PBEsol0 predicts that Li₂TiMoO₆ (R3̄) has a computed smallest direct gap of 3.819 eV. GGA-PBE gives CaHfCu₇Hg₃ (Pm) a volume of 17.3 Å³/atom. GGA-PBE predicts that Ti₃VO₈ (Cm) (biaxially strained by -0.5% in the (001) plane) has a largest spin moment on one atom of 0.887 μB, an energy relative to the unstrained cell of 0.680 meV/atom and a mean in-plane stress, positive in tension of -1.503 GPa. PBE+D3(BJ) predicts that AlPN₂ (P6̄m2) has a density of 2.933 g/cm³, a mean distance to the nearest neighbour of 1.814 Å, a lattice constant a of 3.142 Å, a lattice constant c of 5.691 Å and a mean distance from the P site to its 3 nearest neighbours of 1.814 Å. r2SCAN meta-GGA gives a sheet of BaSiCS (remark: doubtful) an ionization energy of 5.20 eV. GGA-PBE gives Ba₂Al₄AsP₃ (P2₁) a volume of 25.1 Å³/atom. GGA-PBE predicts that AlTaO4 (C2/m) (-1.5% uniaxial strain along [010]) has a computed band gap of 4.13 eV. rigid-ion Morse (force field) gives GeSiO4 (Cmmm) (+0.8% uniaxial strain along [100]) an energy relative to the unstrained cell of 0.597 meV/atom and a uniaxial stress, positive in tension of 2.654 GPa.